Relaxed structures from a DFT study of Ti at the Σ9 (114)[1-10] symmetric tilt grain boundary in fcc Ir

They can include metastable forms and reference structures, such as a clean host or a free molecule. Learned potentials proposed many of the starting structures, and made any amorphous part.

A periodic cell (Ir199Ti), relaxed in r2SCAN with the first 36 atoms held:
200
Lattice="10.8752 0 0 5.4376 11.5349 0 0 0 23.2829" pbc="T T T"
Ir 4.758 9.458 0.509
Ir 7.477 9.458 0.509
Ir 10.196 9.458 0.509
Ir 12.914 9.458 0.509
Ir 3.399 4.571 0.567
Ir 6.117 4.571 0.567
Ir 8.836 4.571 0.567
Ir 11.555 4.571 0.567
Ir 0.68 0.226 0.78
Ir 3.399 0.226 0.78
Ir 6.117 0.226 0.78
Ir 8.836 0.226 0.78
Ir 6.117 7.232 1.702
Ir 8.836 7.232 1.702
Ir 11.555 7.232 1.702
Ir 14.274 7.232 1.702
Ir 2.039 2.496 1.785
Ir 4.758 2.496 1.785
Ir 7.477 2.496 1.785
Ir 10.196 2.496 1.785
Ir 4.758 4.405 21.476
Ir 7.477 4.405 21.476
Ir 10.196 4.405 21.476
Ir 12.914 4.405 21.476
Ir 6.117 8.802 21.663
Ir 8.836 8.802 21.663
Ir 11.555 8.802 21.663
Ir 14.274 8.802 21.663
Ir 2.039 1.825 22.407
Ir 4.758 1.825 22.407
Ir 7.477 1.825 22.407
Ir 10.196 1.825 22.407
Ir 4.758 6.691 22.827
Ir 7.477 6.691 22.827
Ir 10.196 6.691 22.827
Ir 12.914 6.691 22.827
Ir 6.12 9.701 2.72
Ir 8.836 9.701 2.72
Ir 11.552 9.7 2.724
Ir 14.279 9.701 2.724
Ir 4.758 5.189 2.879
Ir 7.478 5.193 2.882
Ir 10.198 5.189 2.879
Ir 12.915 5.19 2.879
Ir 0.68 0.722 3.393
Ir 3.397 0.722 3.393
Ir 6.119 0.725 3.385
Ir 8.834 0.724 3.385
Ir 4.763 7.774 3.959
Ir 7.477 7.775 3.967
Ir 10.191 7.774 3.959
Ir 12.915 7.773 3.958
Ir 3.399 3.273 4.184
Ir 6.121 3.274 4.176
Ir 8.835 3.274 4.176
Ir 11.557 3.273 4.184
Ir 7.478 10.389 4.899
Ir 10.202 10.385 4.876
Ir 12.915 10.387 4.89
Ir 15.629 10.384 4.876
Ir 3.398 5.85 5.199
Ir 6.115 5.842 5.199
Ir 8.84 5.843 5.199
Ir 11.556 5.85 5.199
Ir 2.041 1.373 5.643
Ir 4.756 1.371 5.634
Ir 7.479 1.372 5.633
Ir 10.202 1.371 5.634
Ir 6.122 8.461 6.216
Ir 8.833 8.461 6.216
Ir 11.553 8.455 6.205
Ir 14.278 8.455 6.205
Ir 4.763 3.911 6.45
Ir 10.19 3.911 6.45
Ir 2.039 3.9 6.46
Ir 7.477 3.901 6.458
Ir 11.549 10.985 7.135
Ir 14.282 10.985 7.134
Ir 6.133 10.988 7.171
Ir 8.824 10.988 7.171
Ir 4.766 6.54 7.485
Ir 7.478 6.521 7.479
Ir 10.189 6.54 7.485
Ir 12.916 6.533 7.482
Ir 3.394 1.966 7.913
Ir 6.113 1.962 7.911
Ir 8.842 1.962 7.911
Ir 11.561 1.965 7.914
Ir 4.765 9.059 8.515
Ir 7.478 9.089 8.536
Ir 10.19 9.059 8.515
Ir 12.915 9.06 8.514
Ir 3.404 4.596 8.622
Ir 6.116 4.585 8.629
Ir 8.838 4.584 8.629
Ir 11.55 4.596 8.622
Ir 4.737 0.075 9.441
Ir 10.222 0.075 9.442
Ir 7.48 0.104 9.46
Ti 2.041 0.179 9.666
Ir 3.4 7.136 9.821
Ir 6.118 7.121 9.818
Ir 8.837 7.121 9.818
Ir 11.555 7.136 9.82
Ir 4.751 2.748 10.025
Ir 7.477 2.746 10.02
Ir 10.204 2.748 10.025
Ir 2.039 2.809 10.025
Ir 6.098 9.66 10.783
Ir 8.86 9.661 10.783
Ir 11.566 9.69 10.769
Ir 14.267 9.69 10.77
Ir 3.403 4.877 11.179
Ir 6.117 4.857 11.181
Ir 8.838 4.857 11.181
Ir 11.551 4.877 11.18
Ir 3.383 1.943 12.096
Ir 11.571 1.943 12.097
Ir 6.115 2.048 12.135
Ir 8.839 2.048 12.135
Ir 4.76 6.97 12.21
Ir 7.477 7.006 12.182
Ir 10.194 6.971 12.211
Ir 12.915 6.988 12.201
Ir 7.479 11.194 12.444
Ir 10.209 11.259 12.433
Ir 12.917 11.285 12.419
Ir 15.624 11.259 12.434
Ir 2.04 4.291 13.319
Ir 4.758 4.289 13.327
Ir 7.478 4.287 13.33
Ir 10.198 4.289 13.327
Ir 11.557 9.033 13.447
Ir 14.274 9.033 13.449
Ir 6.116 9.025 13.469
Ir 8.84 9.024 13.47
Ir 2.039 1.828 14.335
Ir 4.75 1.83 14.343
Ir 10.203 1.829 14.342
Ir 7.476 1.828 14.351
Ir 3.397 6.332 14.515
Ir 6.119 6.333 14.514
Ir 8.836 6.333 14.514
Ir 11.558 6.332 14.515
Ir 10.198 10.812 15.038
Ir 12.915 10.814 15.034
Ir 15.633 10.812 15.039
Ir 7.478 10.813 15.081
Ir 3.397 3.755 15.586
Ir 6.117 3.755 15.59
Ir 8.836 3.755 15.59
Ir 11.556 3.755 15.586
Ir 7.477 8.244 15.827
Ir 4.755 8.251 15.823
Ir 10.199 8.25 15.823
Ir 12.915 8.255 15.823
Ir 0.682 1.151 16.522
Ir 3.396 1.152 16.521
Ir 6.114 1.154 16.523
Ir 8.839 1.154 16.523
Ir 4.757 5.683 16.836
Ir 7.477 5.683 16.837
Ir 10.197 5.683 16.836
Ir 12.915 5.682 16.837
Ir 6.114 10.159 17.274
Ir 8.841 10.159 17.274
Ir 11.557 10.161 17.267
Ir 14.273 10.16 17.267
Ir 2.039 3.09 17.846
Ir 4.758 3.09 17.847
Ir 7.477 3.09 17.848
Ir 10.195 3.09 17.848
Ir 6.116 7.627 18.102
Ir 8.837 7.628 18.102
Ir 11.556 7.629 18.102
Ir 14.272 7.629 18.101
Ir 2.039 0.561 18.778
Ir 4.758 0.56 18.777
Ir 7.476 0.559 18.772
Ir 10.195 0.56 18.776
Ir 3.399 5.012 19.125
Ir 6.117 5.012 19.126
Ir 8.836 5.012 19.127
Ir 11.555 5.012 19.124
Ir 4.758 9.575 19.544
Ir 7.477 9.575 19.545
Ir 10.197 9.574 19.544
Ir 12.915 9.575 19.545
Ir 3.398 2.488 20.157
Ir 6.116 2.488 20.157
Ir 8.835 2.488 20.157
Ir 11.554 2.488 20.157
Ir 7.476 6.95 20.279
Ir 4.756 6.95 20.279
Ir 10.196 6.95 20.28
Ir 12.914 6.95 20.281
Ir 6.117 11.437 21.081
Ir 8.836 11.437 21.081
Ir 11.554 11.436 21.08
Ir 14.274 11.436 21.08

A periodic cell (Ir199Ti), relaxed in r2SCAN with the first 36 atoms held:
200
Lattice="10.8752 0 0 5.4376 11.5349 0 0 0 23.2829" pbc="T T T"
Ir 4.758 9.458 0.509
Ir 7.477 9.458 0.509
Ir 10.196 9.458 0.509
Ir 12.914 9.458 0.509
Ir 3.399 4.571 0.567
Ir 6.117 4.571 0.567
Ir 8.836 4.571 0.567
Ir 11.555 4.571 0.567
Ir 0.68 0.226 0.78
Ir 3.399 0.226 0.78
Ir 6.117 0.226 0.78
Ir 8.836 0.226 0.78
Ir 6.117 7.232 1.702
Ir 8.836 7.232 1.702
Ir 11.555 7.232 1.702
Ir 14.274 7.232 1.702
Ir 2.039 2.496 1.785
Ir 4.758 2.496 1.785
Ir 7.477 2.496 1.785
Ir 10.196 2.496 1.785
Ir 4.758 4.405 21.476
Ir 7.477 4.405 21.476
Ir 10.196 4.405 21.476
Ir 12.914 4.405 21.476
Ir 6.117 8.802 21.663
Ir 8.836 8.802 21.663
Ir 11.555 8.802 21.663
Ir 14.274 8.802 21.663
Ir 2.039 1.825 22.407
Ir 4.758 1.825 22.407
Ir 7.477 1.825 22.407
Ir 10.196 1.825 22.407
Ir 4.758 6.691 22.827
Ir 7.477 6.691 22.827
Ir 10.196 6.691 22.827
Ir 12.914 6.691 22.827
Ir 6.119 9.696 2.723
Ir 8.838 9.694 2.724
Ir 11.556 9.693 2.725
Ir 14.273 9.694 2.724
Ir 4.759 5.18 2.876
Ir 7.477 5.181 2.877
Ir 10.196 5.181 2.879
Ir 12.915 5.182 2.879
Ir 0.68 0.714 3.387
Ir 3.399 0.711 3.389
Ir 6.117 0.714 3.39
Ir 8.835 0.711 3.389
Ir 4.755 7.767 3.962
Ir 7.48 7.767 3.961
Ir 10.197 7.761 3.959
Ir 12.914 7.76 3.958
Ir 3.402 3.262 4.177
Ir 6.119 3.266 4.184
Ir 8.835 3.263 4.177
Ir 11.556 3.266 4.181
Ir 7.478 10.377 4.895
Ir 10.198 10.374 4.9
Ir 12.913 10.374 4.9
Ir 15.633 10.377 4.895
Ir 3.399 5.829 5.193
Ir 6.118 5.831 5.195
Ir 8.837 5.828 5.193
Ir 11.556 5.83 5.207
Ir 2.039 1.36 5.625
Ir 4.761 1.36 5.632
Ir 7.477 1.36 5.632
Ir 10.199 1.36 5.625
Ir 6.119 8.433 6.202
Ir 8.831 8.432 6.194
Ir 11.556 8.437 6.212
Ir 14.282 8.432 6.194
Ir 2.046 3.882 6.456
Ir 4.759 3.887 6.462
Ir 7.475 3.887 6.462
Ir 10.188 3.882 6.456
Ir 6.119 10.968 7.153
Ir 8.843 10.966 7.16
Ir 11.557 10.951 7.175
Ir 14.27 10.967 7.16
Ir 4.757 6.512 7.479
Ir 7.48 6.512 7.479
Ir 10.203 6.51 7.484
Ir 12.909 6.51 7.485
Ir 6.118 1.931 7.933
Ir 11.556 1.946 7.913
Ir 3.391 1.964 7.901
Ir 8.845 1.964 7.901
Ir 4.754 9.039 8.51
Ir 7.482 9.039 8.511
Ir 10.207 9.044 8.542
Ir 12.905 9.044 8.542
Ir 11.555 4.533 8.623
Ir 3.4 4.571 8.638
Ir 6.117 4.563 8.637
Ir 8.836 4.571 8.638
Ir 2.051 0.073 9.463
Ir 4.781 0.074 9.468
Ir 7.46 0.074 9.47
Ir 10.19 0.073 9.462
Ir 3.396 7.111 9.794
Ir 6.118 7.11 9.8
Ir 8.841 7.11 9.793
Ir 11.556 7.086 9.787
Ir 2.041 2.731 10.031
Ir 4.759 2.738 10.038
Ir 7.477 2.738 10.037
Ir 10.195 2.731 10.031
Ir 6.12 9.653 10.782
Ir 8.818 9.662 10.769
Ir 14.297 9.662 10.768
Ti 11.558 9.489 10.89
Ir 3.396 4.876 11.191
Ir 6.118 4.874 11.189
Ir 8.841 4.876 11.191
Ir 11.556 4.868 11.192
Ir 6.118 1.982 12.143
Ir 10.203 7.09 12.144
Ir 12.907 7.09 12.143
Ir 3.403 2.052 12.151
Ir 8.832 2.053 12.151
Ir 11.555 2.056 12.152
Ir 4.757 7.018 12.183
Ir 7.479 7.019 12.182
Ir 10.192 11.247 12.383
Ir 12.923 11.247 12.383
Ir 7.476 11.295 12.395
Ir 15.638 11.296 12.394
Ir 2.038 4.291 13.335
Ir 4.758 4.302 13.333
Ir 7.479 4.303 13.333
Ir 10.199 4.291 13.335
Ir 6.118 9.056 13.466
Ir 8.84 9.069 13.458
Ir 11.556 9.078 13.504
Ir 14.272 9.068 13.458
Ir 2.041 1.842 14.364
Ir 10.193 1.842 14.364
Ir 4.761 1.852 14.368
Ir 7.473 1.853 14.368
Ir 3.394 6.358 14.495
Ir 6.118 6.358 14.5
Ir 8.842 6.358 14.495
Ir 11.556 6.359 14.484
Ir 7.48 10.837 15.031
Ir 10.198 10.838 15.039
Ir 12.913 10.839 15.039
Ir 15.631 10.837 15.03
Ir 3.397 3.774 15.595
Ir 6.117 3.782 15.597
Ir 8.837 3.774 15.595
Ir 11.555 3.773 15.596
Ir 4.758 8.271 15.816
Ir 7.477 8.271 15.816
Ir 10.189 8.26 15.831
Ir 12.921 8.261 15.831
Ir 0.68 1.165 16.535
Ir 3.399 1.166 16.534
Ir 6.118 1.16 16.533
Ir 8.836 1.166 16.533
Ir 4.758 5.7 16.831
Ir 7.477 5.7 16.831
Ir 10.197 5.702 16.829
Ir 12.913 5.702 16.83
Ir 6.118 10.173 17.265
Ir 8.836 10.171 17.268
Ir 11.556 10.17 17.272
Ir 14.275 10.171 17.268
Ir 2.038 3.101 17.853
Ir 4.758 3.1 17.853
Ir 7.477 3.1 17.853
Ir 10.197 3.101 17.853
Ir 6.117 7.642 18.099
Ir 8.834 7.641 18.102
Ir 11.555 7.641 18.103
Ir 14.275 7.641 18.102
Ir 2.039 0.567 18.78
Ir 4.757 0.568 18.781
Ir 7.477 0.568 18.781
Ir 10.196 0.567 18.78
Ir 3.398 5.023 19.123
Ir 6.117 5.024 19.118
Ir 8.837 5.022 19.123
Ir 11.555 5.021 19.124
Ir 4.758 9.581 19.543
Ir 7.477 9.581 19.544
Ir 10.195 9.582 19.544
Ir 12.915 9.581 19.544
Ir 3.398 2.494 20.159
Ir 6.117 2.494 20.159
Ir 8.836 2.493 20.159
Ir 11.555 2.493 20.159
Ir 4.759 6.956 20.278
Ir 7.475 6.956 20.278
Ir 10.195 6.955 20.279
Ir 12.914 6.955 20.279
Ir 6.117 11.438 21.085
Ir 8.836 11.438 21.084
Ir 11.555 11.438 21.082
Ir 14.274 11.438 21.084

A periodic cell (Ir199Ti), relaxed in r2SCAN with the first 36 atoms held:
200
Lattice="10.8752 0 0 5.4376 11.5349 0 0 0 23.2829" pbc="T T T"
Ir 4.758 9.458 0.509
Ir 7.477 9.458 0.509
Ir 10.196 9.458 0.509
Ir 12.914 9.458 0.509
Ir 3.399 4.571 0.567
Ir 6.117 4.571 0.567
Ir 8.836 4.571 0.567
Ir 11.555 4.571 0.567
Ir 0.68 0.226 0.78
Ir 3.399 0.226 0.78
Ir 6.117 0.226 0.78
Ir 8.836 0.226 0.78
Ir 6.117 7.232 1.702
Ir 8.836 7.232 1.702
Ir 11.555 7.232 1.702
Ir 14.274 7.232 1.702
Ir 2.039 2.496 1.785
Ir 4.758 2.496 1.785
Ir 7.477 2.496 1.785
Ir 10.196 2.496 1.785
Ir 4.758 4.405 21.476
Ir 7.477 4.405 21.476
Ir 10.196 4.405 21.476
Ir 12.914 4.405 21.476
Ir 6.117 8.802 21.663
Ir 8.836 8.802 21.663
Ir 11.555 8.802 21.663
Ir 14.274 8.802 21.663
Ir 2.039 1.825 22.407
Ir 4.758 1.825 22.407
Ir 7.477 1.825 22.407
Ir 10.196 1.825 22.407
Ir 4.758 6.691 22.827
Ir 7.477 6.691 22.827
Ir 10.196 6.691 22.827
Ir 12.914 6.691 22.827
Ir 6.119 9.691 2.723
Ir 8.836 9.691 2.723
Ir 11.556 9.69 2.724
Ir 14.275 9.69 2.724
Ir 4.76 5.182 2.879
Ir 7.478 5.183 2.881
Ir 10.195 5.182 2.879
Ir 12.915 5.184 2.881
Ir 0.679 0.713 3.387
Ir 3.399 0.713 3.387
Ir 6.117 0.713 3.386
Ir 8.835 0.713 3.385
Ir 4.76 7.76 3.96
Ir 7.477 7.761 3.965
Ir 10.195 7.761 3.96
Ir 12.915 7.759 3.96
Ir 3.4 3.264 4.181
Ir 6.119 3.264 4.183
Ir 8.838 3.265 4.183
Ir 11.556 3.264 4.181
Ir 7.478 10.375 4.891
Ir 10.196 10.373 4.891
Ir 12.915 10.373 4.889
Ir 15.635 10.374 4.891
Ir 3.399 5.831 5.2
Ir 6.118 5.829 5.201
Ir 8.836 5.829 5.2
Ir 11.556 5.831 5.201
Ir 2.041 1.361 5.627
Ir 4.759 1.359 5.626
Ir 7.479 1.36 5.625
Ir 10.198 1.359 5.626
Ir 6.117 8.437 6.21
Ir 8.838 8.436 6.21
Ir 11.558 8.434 6.207
Ir 14.273 8.434 6.207
Ir 2.039 3.884 6.461
Ir 4.758 3.884 6.461
Ir 7.477 3.883 6.464
Ir 10.196 3.884 6.461
Ir 6.12 10.965 7.146
Ir 8.837 10.965 7.146
Ir 11.551 10.957 7.143
Ir 14.281 10.957 7.143
Ir 4.757 6.506 7.481
Ir 7.478 6.508 7.485
Ir 10.198 6.506 7.481
Ir 12.915 6.512 7.485
Ir 3.4 1.943 7.912
Ir 6.12 1.939 7.915
Ir 8.835 1.939 7.915
Ir 11.555 1.943 7.912
Ir 4.764 9.032 8.503
Ir 7.478 9.036 8.517
Ir 10.191 9.031 8.503
Ir 12.915 9.044 8.532
Ir 3.398 4.565 8.637
Ir 6.118 4.565 8.639
Ir 8.836 4.565 8.638
Ir 11.555 4.565 8.637
Ir 7.479 0.071 9.427
Ir 2.042 0.074 9.462
Ir 4.763 0.074 9.467
Ir 10.195 0.075 9.467
Ir 3.394 7.1 9.806
Ir 6.117 7.11 9.81
Ir 8.838 7.109 9.81
Ir 11.561 7.099 9.806
Ir 2.04 2.726 10.028
Ir 4.758 2.73 10.028
Ir 7.477 2.721 10.034
Ir 10.197 2.73 10.027
Ir 6.117 9.668 10.777
Ir 8.84 9.667 10.778
Ir 11.553 9.662 10.788
Ir 14.281 9.661 10.788
Ir 3.401 4.857 11.191
Ir 6.12 4.858 11.189
Ir 8.834 4.857 11.189
Ir 11.554 4.857 11.191
Ir 3.403 2.083 12.156
Ir 6.115 2.071 12.155
Ir 8.839 2.074 12.156
Ir 11.55 2.084 12.157
Ir 4.756 7.009 12.181
Ir 7.478 7.003 12.188
Ir 10.198 7.009 12.18
Ir 12.914 7.03 12.183
Ir 7.478 11.312 12.403
Ir 10.207 11.31 12.373
Ti 12.916 11.299 12.423
Ir 15.625 11.312 12.373
Ir 2.04 4.306 13.342
Ir 4.755 4.328 13.349
Ir 7.478 4.299 13.339
Ir 10.201 4.328 13.35
Ir 6.118 9.054 13.455
Ir 8.837 9.053 13.455
Ir 11.541 9.055 13.455
Ir 14.29 9.054 13.455
Ir 2.039 1.845 14.361
Ir 7.476 1.85 14.377
Ir 10.19 1.85 14.362
Ir 4.763 1.85 14.362
Ir 3.396 6.355 14.514
Ir 6.119 6.364 14.513
Ir 8.836 6.365 14.513
Ir 11.558 6.356 14.514
Ir 7.478 10.831 15.023
Ir 10.208 10.836 15.017
Ir 12.916 10.85 15.04
Ir 15.622 10.836 15.017
Ir 3.399 3.772 15.6
Ir 6.114 3.785 15.6
Ir 8.839 3.785 15.6
Ir 11.554 3.772 15.6
Ir 4.755 8.276 15.824
Ir 7.477 8.276 15.822
Ir 10.199 8.277 15.824
Ir 12.915 8.282 15.807
Ir 0.679 1.163 16.533
Ir 3.4 1.164 16.533
Ir 6.12 1.16 16.531
Ir 8.834 1.16 16.53
Ir 4.757 5.703 16.84
Ir 7.477 5.705 16.839
Ir 10.197 5.703 16.84
Ir 12.915 5.699 16.842
Ir 6.118 10.175 17.261
Ir 8.837 10.175 17.261
Ir 11.546 10.169 17.279
Ir 14.284 10.17 17.279
Ir 2.039 3.099 17.852
Ir 4.758 3.099 17.854
Ir 7.477 3.099 17.853
Ir 10.197 3.099 17.853
Ir 6.118 7.646 18.103
Ir 8.835 7.646 18.103
Ir 11.557 7.644 18.099
Ir 14.272 7.644 18.099
Ir 2.039 0.57 18.779
Ir 4.757 0.567 18.779
Ir 7.477 0.567 18.782
Ir 10.196 0.567 18.779
Ir 3.398 5.02 19.128
Ir 6.118 5.021 19.126
Ir 8.837 5.021 19.126
Ir 11.556 5.019 19.129
Ir 4.76 9.581 19.544
Ir 7.477 9.582 19.543
Ir 10.194 9.581 19.545
Ir 12.915 9.581 19.545
Ir 3.398 2.492 20.161
Ir 6.116 2.493 20.16
Ir 8.836 2.493 20.159
Ir 11.554 2.492 20.161
Ir 4.756 6.956 20.278
Ir 7.476 6.955 20.279
Ir 10.196 6.956 20.278
Ir 12.914 6.956 20.279
Ir 6.118 11.439 21.085
Ir 8.835 11.439 21.085
Ir 11.555 11.438 21.082
Ir 14.274 11.438 21.083

A periodic cell (Ir199Ti), relaxed in r2SCAN with the first 36 atoms held:
200
Lattice="10.8752 0 0 5.4376 11.5349 0 0 0 23.2829" pbc="T T T"
Ir 4.758 9.458 0.509
Ir 7.477 9.458 0.509
Ir 10.196 9.458 0.509
Ir 12.914 9.458 0.509
Ir 3.399 4.571 0.567
Ir 6.117 4.571 0.567
Ir 8.836 4.571 0.567
Ir 11.555 4.571 0.567
Ir 0.68 0.226 0.78
Ir 3.399 0.226 0.78
Ir 6.117 0.226 0.78
Ir 8.836 0.226 0.78
Ir 6.117 7.232 1.702
Ir 8.836 7.232 1.702
Ir 11.555 7.232 1.702
Ir 14.274 7.232 1.702
Ir 2.039 2.496 1.785
Ir 4.758 2.496 1.785
Ir 7.477 2.496 1.785
Ir 10.196 2.496 1.785
Ir 4.758 4.405 21.476
Ir 7.477 4.405 21.476
Ir 10.196 4.405 21.476
Ir 12.914 4.405 21.476
Ir 6.117 8.802 21.663
Ir 8.836 8.802 21.663
Ir 11.555 8.802 21.663
Ir 14.274 8.802 21.663
Ir 2.039 1.825 22.407
Ir 4.758 1.825 22.407
Ir 7.477 1.825 22.407
Ir 10.196 1.825 22.407
Ir 4.758 6.691 22.827
Ir 7.477 6.691 22.827
Ir 10.196 6.691 22.827
Ir 12.914 6.691 22.827
Ir 6.118 9.691 2.723
Ir 8.838 9.691 2.723
Ir 11.556 9.691 2.723
Ir 14.274 9.691 2.723
Ir 4.76 5.183 2.878
Ir 7.478 5.188 2.885
Ir 10.195 5.182 2.877
Ir 12.915 5.182 2.879
Ir 0.679 0.714 3.384
Ir 3.397 0.714 3.384
Ir 6.116 0.713 3.385
Ir 8.835 0.713 3.385
Ir 4.758 7.764 3.961
Ir 7.478 7.764 3.961
Ir 10.196 7.764 3.961
Ir 12.915 7.761 3.961
Ir 3.4 3.265 4.182
Ir 6.12 3.265 4.18
Ir 8.837 3.265 4.18
Ir 11.556 3.266 4.183
Ir 7.478 10.377 4.888
Ir 10.196 10.374 4.89
Ir 12.916 10.375 4.891
Ir 15.634 10.375 4.89
Ir 3.398 5.829 5.196
Ir 6.117 5.832 5.199
Ir 8.837 5.832 5.2
Ir 11.557 5.829 5.196
Ir 2.041 1.364 5.621
Ir 4.761 1.362 5.621
Ir 7.478 1.362 5.624
Ir 10.196 1.362 5.621
Ir 6.119 8.443 6.212
Ir 8.837 8.443 6.212
Ir 11.556 8.437 6.21
Ir 14.275 8.437 6.211
Ir 2.039 3.886 6.468
Ir 4.757 3.884 6.463
Ir 7.477 3.886 6.463
Ir 10.196 3.884 6.463
Ir 6.119 10.965 7.142
Ir 8.837 10.965 7.142
Ir 11.557 10.96 7.144
Ir 14.276 10.96 7.144
Ir 4.771 6.498 7.454
Ir 7.478 6.511 7.479
Ir 10.185 6.498 7.454
Ir 12.916 6.512 7.484
Ir 3.398 1.946 7.906
Ir 6.118 1.938 7.907
Ir 8.836 1.938 7.907
Ir 11.556 1.946 7.906
Ir 4.759 9.038 8.522
Ir 7.477 9.036 8.521
Ir 10.196 9.038 8.521
Ir 12.915 9.034 8.523
Ir 3.403 4.58 8.646
Ir 6.116 4.572 8.641
Ir 8.838 4.572 8.641
Ir 11.551 4.58 8.646
Ir 4.758 0.084 9.442
Ir 10.201 0.084 9.442
Ir 2.042 0.08 9.458
Ir 7.479 0.067 9.464
Ir 3.39 7.115 9.802
Ir 6.113 7.113 9.812
Ir 8.842 7.112 9.811
Ir 11.567 7.116 9.804
Ir 2.039 2.731 10.021
Ir 4.766 2.718 10.014
Ir 7.477 2.723 10.021
Ir 10.189 2.718 10.014
Ir 6.12 9.68 10.779
Ir 8.839 9.679 10.78
Ir 11.564 9.652 10.798
Ir 14.269 9.652 10.798
Ir 3.39 4.862 11.195
Ir 6.114 4.855 11.187
Ir 8.84 4.856 11.188
Ir 11.565 4.864 11.194
Ir 3.399 2.111 12.156
Ir 6.117 2.098 12.154
Ir 8.837 2.096 12.154
Ir 11.555 2.112 12.156
Ir 4.76 6.984 12.188
Ir 7.477 7.006 12.186
Ir 10.195 6.994 12.182
Ti 12.916 7.067 12.157
Ir 7.479 11.319 12.404
Ir 10.195 11.311 12.41
Ir 12.916 11.306 12.411
Ir 15.638 11.309 12.409
Ir 2.04 4.319 13.339
Ir 4.748 4.317 13.342
Ir 7.477 4.314 13.343
Ir 10.208 4.316 13.341
Ir 6.113 9.048 13.454
Ir 8.841 9.049 13.455
Ir 11.561 9.059 13.46
Ir 14.27 9.058 13.459
Ir 2.039 1.821 14.36
Ir 4.757 1.847 14.361
Ir 7.476 1.844 14.363
Ir 10.196 1.847 14.362
Ir 3.389 6.369 14.492
Ir 6.116 6.361 14.512
Ir 8.839 6.361 14.511
Ir 11.565 6.369 14.492
Ir 7.477 10.829 15.033
Ir 10.184 10.847 15.049
Ir 12.915 10.832 15.036
Ir 15.646 10.847 15.05
Ir 3.396 3.776 15.598
Ir 6.115 3.776 15.599
Ir 8.838 3.776 15.598
Ir 11.557 3.777 15.598
Ir 4.755 8.273 15.815
Ir 7.477 8.275 15.814
Ir 10.199 8.273 15.816
Ir 12.915 8.267 15.817
Ir 0.677 1.161 16.537
Ir 3.401 1.161 16.537
Ir 6.118 1.166 16.537
Ir 8.836 1.166 16.537
Ir 7.477 5.698 16.842
Ir 12.915 5.701 16.833
Ir 4.768 5.692 16.859
Ir 10.186 5.692 16.86
Ir 6.121 10.171 17.272
Ir 8.834 10.171 17.272
Ir 11.554 10.172 17.266
Ir 14.275 10.173 17.265
Ir 2.039 3.1 17.845
Ir 4.756 3.098 17.855
Ir 7.477 3.098 17.855
Ir 10.198 3.098 17.855
Ir 6.118 7.646 18.098
Ir 8.835 7.646 18.098
Ir 11.555 7.643 18.096
Ir 14.273 7.643 18.096
Ir 2.039 0.568 18.782
Ir 4.759 0.566 18.784
Ir 7.477 0.568 18.782
Ir 10.195 0.566 18.784
Ir 3.399 5.019 19.133
Ir 6.116 5.02 19.127
Ir 8.838 5.02 19.128
Ir 11.555 5.018 19.134
Ir 4.758 9.579 19.544
Ir 7.476 9.582 19.548
Ir 10.195 9.58 19.545
Ir 12.914 9.581 19.544
Ir 3.397 2.493 20.161
Ir 6.117 2.492 20.161
Ir 8.835 2.491 20.162
Ir 11.556 2.492 20.161
Ir 4.758 6.959 20.278
Ir 7.476 6.957 20.278
Ir 10.195 6.959 20.278
Ir 12.914 6.958 20.277
Ir 6.117 11.438 21.084
Ir 8.836 11.438 21.084
Ir 11.555 11.438 21.082
Ir 14.273 11.438 21.081
